HSE run on tetragonal Sb2TiV5 (#115), neutral Sb-on-Ti antisite defect, periodic cell with 32 atoms finished: density of states within about 0.4 eV of the Fermi energy = 0.510 states/eV per atom
GGA-PBEsol run on tetragonal CoCrV2 (#123) finished: density of states within about 0.4 eV of the Fermi energy = 1.014 states/eV per atom, spin polarisation in the vicinity of the Fermi level = 16.39 %, largest atomic spin magnetic moment = 0.750 μ_B
HSE run on orthorhombic Ba2Pd3Sb4Y (#21), Sn replacing Sb (site 2 of 3), 1-in-12 replacement finished: density of states within about 0.4 eV of the Fermi energy = 0.319 states/eV per atom
r²SCAN run on hexagonal B2GaInNb4 (#187), neutral Ga-on-In antisite defect, periodic cell with 32 atoms finished: density of states within about 0.4 eV of the Fermi energy = 0.308 states/eV per atom
r2SCAN+rVV10 run on rhombohedral CNi3 (#167), Br replacing C, 1-in-8 replacement finished: density of states within about 0.4 eV of the Fermi energy = 0.594 states/eV per atom
GGA-PBEsol run on triclinic GaSr3Zn3 (#2) finished: density of states within about 0.4 eV of the Fermi energy = 0.689 states/eV per atom
HSE run on trigonal LiMn2Se6Zr (#164), neutral Se vacancy defect (next to 3 Zr), periodic cell with 30 atoms finished: density of states within about 0.4 eV of the Fermi energy = 0.325 states/eV per atom, spin polarisation in the vicinity of the Fermi level = 81.94 %, largest atomic spin magnetic moment = 4.077 μ_B
LDA run on cubic Al2CuRh (#225), Si replacing Al, 1-in-16 replacement finished: density of states within about 0.4 eV of the Fermi energy = 0.361 states/eV per atom
r²SCAN run on tetragonal Rh8W (#139) finished: density of states within about 0.4 eV of the Fermi energy = 0.957 states/eV per atom
HSE run on Pt6AuIn (P4/mmm), Ag substituting for Pt (next to 4 Au and 8 Pt), 1 in 24 finished: density of states within about 0.4 eV of the Fermi energy = 0.608 states/eV per atom
r²SCAN run on trigonal AsIn3N2 (#156), S replacing N (site 1 of 2), 1-in-8 replacement finished: density of states within about 0.4 eV of the Fermi energy = 0.136 states/eV per atom
GGA-PBEsol run on trigonal Pt2Si (#157), Cr replacing Si (site 1 of 2), 1-in-9 replacement finished: density of states within about 0.4 eV of the Fermi energy = 0.378 states/eV per atom, spin polarisation in the vicinity of the Fermi level = 39.60 %, net spin magnetization integrated over the cell = 2.239 μ_B, largest atomic spin magnetic moment = 2.262 μ_B
r2SCAN+SOC run on triclinic GaIn5P2Sb4 (#1) finished: density of states within about 0.4 eV of the Fermi energy = 0.037 states/eV per atom
AM05 run on tetragonal Al3Co2Cu (#123) (remark: doubtful: the average over energy may be far from the value at the Fermi level itself, and can even change the other way) finished: density of states within about 0.4 eV of the Fermi energy = 0.415 states/eV per atom
r²SCAN run on tetragonal AlFe2Zn (#139), neutral Fe-on-Al antisite defect, periodic cell with 36 atoms finished: density of states within about 0.4 eV of the Fermi energy = 0.506 states/eV per atom, spin polarisation in the vicinity of the Fermi level = -36.97 %, net spin magnetization integrated over the cell = 47.87 μ_B, largest atomic spin magnetic moment = 2.883 μ_B
HISS run on trigonal N4Nb7Ta (#156) finished: density of states within about 0.4 eV of the Fermi energy = 0.337 states/eV per atom
mBEEF run on monoclinic Ir3Ni4PtSi8 (#6), neutral Ni vacancy defect (site 4 of 4), periodic cell with 32 atoms finished: density of states within about 0.4 eV of the Fermi energy = 0.240 states/eV per atom
r²SCAN run on monoclinic GeS2Sc4 (#11), neutral Ge vacancy defect, periodic cell with 28 atoms finished: density of states within about 0.4 eV of the Fermi energy = 0.637 states/eV per atom
rev-vdW-DF2 run on monoclinic S3Sn2 (#12) finished: density of states within about 0.4 eV of the Fermi energy = 0.374 states/eV per atom
LDA run on trigonal Hf3Se5Te3Ti (#156) finished: density of states within about 0.4 eV of the Fermi energy = 0.300 states/eV per atom
r²SCAN run on monoclinic Ga5GeHf6Ta4 (#12), short dopant–dopant distance finished: density of states within about 0.4 eV of the Fermi energy = 0.405 states/eV per atom, pair interaction energy (negative = attractive) = 0.025 eV
r²SCAN run on NbMoCu2Al8 (P312), neutral Mo-on-Cu antisite (next to 9 Al and 3 Mo), 36-atom cell finished: density of states within about 0.4 eV of the Fermi energy = 0.499 states/eV per atom
BEEF-vdW run on monoclinic As5LaPY5 (#8) finished: density of states within about 0.4 eV of the Fermi energy = 0.120 states/eV per atom
LDA run on monoclinic Ni7P4Sc3 (#12) finished: density of states within about 0.4 eV of the Fermi energy = 0.611 states/eV per atom
r2SCAN-L run on LaAgGa2Al (I-4m2) finished: density of states within about 0.4 eV of the Fermi energy = 0.298 states/eV per atom
optB88-vdW run on trigonal NbTe4Zr (#164), neutral H interstitial defect, periodic cell with 24 atoms finished: density of states within about 0.4 eV of the Fermi energy = 0.463 states/eV per atom
r²SCAN run on tetragonal SmTe6Tl9 (#87), Sb replacing Te (10-fold site), 16.7% Sb doping finished: density of states within about 0.4 eV of the Fermi energy = 0.540 states/eV per atom, spin polarisation in the vicinity of the Fermi level = 30.31 %, net spin magnetization integrated over the cell = 4.999 μ_B, largest atomic spin magnetic moment = 5.238 μ_B
r²SCAN run on WMn2 (Fd-3m), Fe substituting for Mn, 1 in 16 finished: density of states within about 0.4 eV of the Fermi energy = 1.187 states/eV per atom
r2SCAN+SOC run on Hf3Ti7Ga3Sb3 (P-62m), neutral Sb interstitial, 32-atom cell finished: density of states within about 0.4 eV of the Fermi energy = 0.629 states/eV per atom
r2SCAN+SOC run on tetragonal AgGa5In (#123) finished: density of states within about 0.4 eV of the Fermi energy = 0.339 states/eV per atom
LDA run on monoclinic C9Mg2Nb16 (#8), dopants on mutually distant sites finished: density of states within about 0.4 eV of the Fermi energy = 0.556 states/eV per atom
BEEF-vdW run on monoclinic B2Ca3IrNi6 (#12), C replacing B, 1-in-6 replacement finished: density of states within about 0.4 eV of the Fermi energy = 0.501 states/eV per atom